According to harmonic transition-state theory on r2SCAN+rVV10//rev-vdW-DF2, the reaction SiCl* + H* → HCl* + Si* on Si-terminated tetragonal MoSi2(112) precovered with 14.5 O per nm² (1.24 nm² cell) (remark: the same calculation in rev-vdW-DF2 missed its lab check on clean surfaces' barriers; the surface itself rearranges; the layer rearranges into a higher form than its reference, and a lower one may exist; the layer has a lower arrangement that the search missed; the barrier may be too high, as the path starts above the reactants' lowest state; may include a further rebuilding of the surface) has a log10 of the reverse rate constant in s⁻¹ at 300 °C, per site at unit coverages of -4.8.

At the DLPNO-CCSD(T)/CBS//B3LYP-D4 plus ωB97M-V/SMD solvation level, the aqueous cleavage of the Si-F bond of Si(SiH3)3-F (a cluster model of silicon after a halogen's etch) by water (2 further explicit waters, in pure water, associative path) (remark: this method missed its lab check) shows a G(reactant complex) − G(separated reactants) at 25 °C of 26.0 kJ/mol, a ΔG‡(TS1) vs. separated reactants (Si–O formation, 25 °C) of 82.9 kJ/mol, a Gibbs free energy of the first intermediate (adduct) relative to the separated reactants at 25 °C of 78.1 kJ/mol, a G(INT2, adduct) − G(separated reactants) at 25 °C of 94.6 kJ/mol, a G(TS3) − G(separated reactants) at 25 °C for Si–F bond breaking with 2 H transfers of 100.1 kJ/mol and a relative free energy of the product complex (PC) at 25 °C, with the sum of the isolated reactants set to zero of 37.4 kJ/mol.

At the DFT-HSE06 level, Cu on Sn's site in rutile SnO2 in P42/mnm (charge 0, spin 3/2, about C2v symmetry, nucleus: Sn with 6 O at 2.05 to 2.08 Å, 3.58 Å from the atom with the most spin, mean of 2 alike) (remark: the ground state is unsure; the isotropic part lacks core polarization) shows an isotropic component of the tin-119 hyperfine tensor of 14.3 MHz and an anisotropic ¹¹⁹Sn hyperfine coupling constant b (A∥ = a + 2b) of -1.88 MHz.

At the DFT-r2SCAN level, a Co_i center in B-Ta2O5 (remark: a lower state may be missing) shows a number of singly occupied orbitals in the +5 charge state of 2, a number of singly occupied orbitals in the +4 charge state of 1, a number of singly occupied orbitals in the +3 charge state of 0.0, a number of singly occupied orbitals in the +2 charge state of 3 and a number of singly occupied orbitals in the +1 charge state of 2.